Simulation summary

- tetragonal V2CrRu (P4/mmm, tetragonal): r²SCAN absorptive part of the interband relative permittivity at 3 eV 30, absorptive part of the interband relative permittivity at 5 eV 11
- tetragonal Y5Mg4Ga (P4/mmm, tetragonal): r²SCAN absorptive part of the interband relative permittivity at 0.5 eV 47, absorptive part of the interband relative permittivity at 0.75 eV 26, absorptive part of the interband relative permittivity at 1 eV 30, absorptive part of the interband relative permittivity at 1.25 eV 24, absorptive part of the interband relative permittivity at 1.5 eV 23, absorptive part of the interband relative permittivity at 2 eV 16
- Mg2Si (Pnma): r²SCAN absorptive part of the interband relative permittivity at 0.5 eV 3.3, absorptive part of the interband relative permittivity at 0.75 eV 1.3, absorptive part of the interband relative permittivity at 1 eV 3.3, absorptive part of the interband relative permittivity at 1.25 eV 8.9, absorptive part of the interband relative permittivity at 1.5 eV 17, absorptive part of the interband relative permittivity at 2 eV 29
- LaRh3P (I4mm): r²SCAN absorptive part of the interband relative permittivity at 0.5 eV 30, absorptive part of the interband relative permittivity at 0.75 eV 40, absorptive part of the interband relative permittivity at 1 eV 38, absorptive part of the interband relative permittivity at 1.25 eV 30, absorptive part of the interband relative permittivity at 1.5 eV 38, absorptive part of the interband relative permittivity at 2 eV 21
- orthorhombic Sc6Au5In (Immm, orthorhombic): r²SCAN absorptive part of the interband relative permittivity at 0.5 eV 74, absorptive part of the interband relative permittivity at 0.75 eV 28, absorptive part of the interband relative permittivity at 1 eV 14, absorptive part of the interband relative permittivity at 1.25 eV 9.9, absorptive part of the interband relative permittivity at 1.5 eV 9.4, absorptive part of the interband relative permittivity at 2 eV 8.8
- tetragonal Ta2Pt3Zn (P4/mmm, tetragonal): r²SCAN absorptive part of the interband relative permittivity at 3 eV 14, absorptive part of the interband relative permittivity at 5 eV 11
- orthorhombic YRhAgAu (Pmmm, orthorhombic): r²SCAN absorptive part of the interband relative permittivity at 3 eV 18, absorptive part of the interband relative permittivity at 5 eV 4.7
- tetragonal FeNi2Au (I4/mmm, tetragonal): r²SCAN absorptive part of the interband relative permittivity at 0.5 eV 52, absorptive part of the interband relative permittivity at 0.75 eV 29, absorptive part of the interband relative permittivity at 1 eV 26, absorptive part of the interband relative permittivity at 1.25 eV 29, absorptive part of the interband relative permittivity at 1.5 eV 36, absorptive part of the interband relative permittivity at 2 eV 25
- Cu7Ge3 (C2/m): r²SCAN absorptive part of the interband relative permittivity at 0.5 eV 112, absorptive part of the interband relative permittivity at 0.75 eV 60, absorptive part of the interband relative permittivity at 1 eV 41, absorptive part of the interband relative permittivity at 1.25 eV 28, absorptive part of the interband relative permittivity at 1.5 eV 20, absorptive part of the interband relative permittivity at 2 eV 15
- tetragonal Nb2Pt9Cu (P4/mmm, tetragonal): r²SCAN absorptive part of the interband relative permittivity at 3 eV 27, absorptive part of the interband relative permittivity at 5 eV 7.3
- La3Mg3Ir2In (P-62m): r²SCAN absorptive part of the interband relative permittivity at 3 eV 14, absorptive part of the interband relative permittivity at 5 eV 6.6
- orthorhombic HfCuZn2 (Cmcm, orthorhombic): r²SCAN absorptive part of the interband relative permittivity at 3 eV 13, absorptive part of the interband relative permittivity at 5 eV 8.6
- orthorhombic V6RuIr (Amm2, orthorhombic): r²SCAN absorptive part of the interband relative permittivity at 3 eV 27, absorptive part of the interband relative permittivity at 5 eV 11
- tetragonal BaIrZn2Al (P4/mmm, tetragonal): r²SCAN absorptive part of the interband relative permittivity at 0.5 eV 1.5, absorptive part of the interband relative permittivity at 0.75 eV 4.1, absorptive part of the interband relative permittivity at 1 eV 5.9, absorptive part of the interband relative permittivity at 1.25 eV 2.6, absorptive part of the interband relative permittivity at 1.5 eV 2.9, absorptive part of the interband relative permittivity at 2 eV 8.0
- Pt2ZnIn2 (P-3m1): r²SCAN absorptive part of the interband relative permittivity at 0.5 eV 20, absorptive part of the interband relative permittivity at 0.75 eV 22, absorptive part of the interband relative permittivity at 1 eV 16, absorptive part of the interband relative permittivity at 1.25 eV 13, absorptive part of the interband relative permittivity at 1.5 eV 8.9, absorptive part of the interband relative permittivity at 2 eV 9.1
- Y3IrPdAl2Sn2 (Amm2): r²SCAN absorptive part of the interband relative permittivity at 0.5 eV 32, absorptive part of the interband relative permittivity at 0.75 eV 28, absorptive part of the interband relative permittivity at 1 eV 30, absorptive part of the interband relative permittivity at 1.25 eV 22, absorptive part of the interband relative permittivity at 1.5 eV 17, absorptive part of the interband relative permittivity at 2 eV 16
- tetragonal titanium diphosphide (TiP2) (P4/nmm, tetragonal): r²SCAN absorptive part of the interband relative permittivity at 3 eV 20, absorptive part of the interband relative permittivity at 5 eV 14
- hexagonal BaRh3In2 (P6/mmm, hexagonal): r²SCAN absorptive part of the interband relative permittivity at 3 eV 6.7, absorptive part of the interband relative permittivity at 5 eV 4.7
- tetragonal nickel(II) sulfide (NiS) (P4_2/mnm, tetragonal): r²SCAN absorptive part of the interband relative permittivity at 0.5 eV 29, absorptive part of the interband relative permittivity at 0.75 eV 35, absorptive part of the interband relative permittivity at 1 eV 32, absorptive part of the interband relative permittivity at 1.25 eV 34, absorptive part of the interband relative permittivity at 1.5 eV 27, absorptive part of the interband relative permittivity at 2 eV 12
- trigonal Sc3ZrSn2N2 (P3m1, trigonal): r²SCAN absorptive part of the interband relative permittivity at 3 eV 12, absorptive part of the interband relative permittivity at 5 eV 7.8
- Hf10Ga6N (P-31m): r²SCAN absorptive part of the interband relative permittivity at 0.5 eV 39, absorptive part of the interband relative permittivity at 0.75 eV 38, absorptive part of the interband relative permittivity at 1 eV 32, absorptive part of the interband relative permittivity at 1.25 eV 23, absorptive part of the interband relative permittivity at 1.5 eV 20, absorptive part of the interband relative permittivity at 2 eV 17
- YZr2Co3 (P4/mmm): r²SCAN absorptive part of the interband relative permittivity at 0.5 eV 41, absorptive part of the interband relative permittivity at 0.75 eV 24, absorptive part of the interband relative permittivity at 1 eV 15, absorptive part of the interband relative permittivity at 1.25 eV 12, absorptive part of the interband relative permittivity at 1.5 eV 12, absorptive part of the interband relative permittivity at 2 eV 18
- tetragonal NbMnPd6 (P4/mmm, tetragonal): r²SCAN absorptive part of the interband relative permittivity at 0.5 eV 13, absorptive part of the interband relative permittivity at 0.75 eV 19, absorptive part of the interband relative permittivity at 1 eV 29, absorptive part of the interband relative permittivity at 1.25 eV 40, absorptive part of the interband relative permittivity at 1.5 eV 43, absorptive part of the interband relative permittivity at 2 eV 39
- CaAuGaAl (Cmc21): r²SCAN absorptive part of the interband relative permittivity at 0.5 eV 33, absorptive part of the interband relative permittivity at 0.75 eV 31, absorptive part of the interband relative permittivity at 1 eV 22, absorptive part of the interband relative permittivity at 1.25 eV 20, absorptive part of the interband relative permittivity at 1.5 eV 22, absorptive part of the interband relative permittivity at 2 eV 23
- tetragonal YHfRh2 (P4/mmm, tetragonal): r²SCAN absorptive part of the interband relative permittivity at 3 eV 9.1, absorptive part of the interband relative permittivity at 5 eV 12
- hexagonal Zr3IrPdAuZn3 (P-6, hexagonal): r²SCAN absorptive part of the interband relative permittivity at 3 eV 13, absorptive part of the interband relative permittivity at 5 eV 9.6
- cubic CsNi2F6 (Fd-3m, cubic): r2SCAN+U absorptive part of the interband relative permittivity at 0.5 eV 13, absorptive part of the interband relative permittivity at 0.75 eV 3.5, absorptive part of the interband relative permittivity at 1 eV 1.8, absorptive part of the interband relative permittivity at 1.25 eV 0.45, absorptive part of the interband relative permittivity at 1.5 eV 0.07, absorptive part of the interband relative permittivity at 2 eV 0.30
- tetragonal Ta4Ir5 (I4/mmm, tetragonal): r²SCAN absorptive part of the interband relative permittivity at 0.5 eV 33, absorptive part of the interband relative permittivity at 0.75 eV 32, absorptive part of the interband relative permittivity at 1 eV 25, absorptive part of the interband relative permittivity at 1.25 eV 24, absorptive part of the interband relative permittivity at 1.5 eV 25, absorptive part of the interband relative permittivity at 2 eV 28
- hexagonal Mg14CuBi (P-6m2, hexagonal): r²SCAN absorptive part of the interband relative permittivity at 0.5 eV 139, absorptive part of the interband relative permittivity at 0.75 eV 105, absorptive part of the interband relative permittivity at 1 eV 73, absorptive part of the interband relative permittivity at 1.25 eV 53, absorptive part of the interband relative permittivity at 1.5 eV 37, absorptive part of the interband relative permittivity at 2 eV 16
- hexagonal Zr3IrAu2Zn3 (P-62m, hexagonal): r²SCAN absorptive part of the interband relative permittivity at 3 eV 16, absorptive part of the interband relative permittivity at 5 eV 8.9
- rhombohedral Ca3NiCu2Al6 (R-3m, rhombohedral): r²SCAN absorptive part of the interband relative permittivity at 3 eV 10, absorptive part of the interband relative permittivity at 5 eV 5.7
- Ba3Zn2In2 (C2/m): r²SCAN absorptive part of the interband relative permittivity at 3 eV 8.0, absorptive part of the interband relative permittivity at 5 eV 3.7